Computed values

According to GGA-PBE, AlLuO3(11-20) surface [R3c] (film thickness 10.5 Å) has an average nearest-neighbor distance ⟨d_NN⟩ of 1.927 Å, an extent of the slab's atomic coordinates along the surface normal of 9.784 Å and a smallest interatomic separation of 1.812 Å.